When the reaction Mo((CH3)3CN)(N(CH3)2)2* → Mo(N(CH3)2)2* + (CH3)3CN* on Mo(110) is calculated with RPBE//rev-vdW-DF2 (remark: this method puts whole depositions too far uphill), the energy change of the surface reaction, each species adsorbed on its own is -1.13 eV.

When the reaction hexyne → C6H10* (in which the surface's Si-N bond parts; hexyne = 3-hexyne) on amorphous Si3N4 with 4.3 NH2 and 4.3 NH per nm² (1.16 nm² cell, gas at 10 Pa) is calculated with transition-state theory on ωB97M-V//r²SCAN+rVV10 (remark: r2SCAN+rVV10 missed its lab check on sticking probabilities; its edge-sharing tetrahedra may be unusually reactive; one patch of a glass that a learned potential made; the adsorbed and transition states count from slightly different forms of the surface; the reference surface relaxed to a lower form; the slab has a lower form; the surface rearranged as it relaxed; with estimated vibrations), the common logarithm of the forward reaction rate coefficient (per second, from the adsorbed state) at 250 °C is -9.4.